First-principles data

compound, system, functional, result
[Fe(C₂H₄NO₂)₂(H₂O)₂]+ in water, "octahedral, sextet, ligand bound by 2 amine N and 2 carboxyl O; ligand, in any protonation state: glycinate", B3LYP-D4/C-PCM with no outer waters, bond length from Fe to the ligand's carboxyl O 1.967 Å; bond length from Fe to the ligand's amine N 2.152 Å; bond length from Fe to water 2.103 Å
[Fe(C₄H₅O₄)(OH)(H₂O)₄]+ in water, "octahedral, sextet, ligand bound by 1 carboxyl O, protonated at carboxyl O; ligand, in any protonation state: succinate", B3LYP-D4/C-PCM with no outer waters, bond length from Fe to the ligand's carboxyl O 1.965 Å; bond length from Fe to hydroxide 1.846 Å; shortest bond length from Fe to water 2.110 Å; longest bond length from Fe to water 2.170 Å